When the (10-11) face of delafossite CuO₂Rh [R-3m] (outermost layer a half-occupied layer of Cu, subsurface O, from the bulk band edges) is calculated with r2SCAN, the electron affinity is 4.80 eV.